Calculated properties

The ligand transfer F* + HfCl4 → Cl* + HfFCl3, which hands Cl to a top Si atom (originally bonded to 3 O and 1 F) on α-cristobalite SiO2(101) with 4.9 F atoms per nm² (lateral cell area of 1.63 nm²) was studied in transition-state theory on ωB97M-V//r2SCAN+rVV10 (remark: r2SCAN+rVV10 missed its lab check on barriers; a higher saddle may lie on the way), where its base-10 logarithm of the forward rate per unoccupied site in s⁻¹, from the gas at 1 Torr, 150 °C equals -6.7, its base-10 logarithm of the forward rate per unoccupied site in s⁻¹, from the gas at 1 Torr, 250 °C equals -5.4, its base-10 logarithm of the forward rate per unoccupied site in s⁻¹, from the gas at 1 Torr, 350 °C equals -4.5, its lg(k/s⁻¹) at 150 °C, reactant already adsorbed equals 0.2, its lg(k/s⁻¹) at 250 °C, reactant already adsorbed equals 2.4 and its lg(k/s⁻¹) at 350 °C, reactant already adsorbed equals 3.8.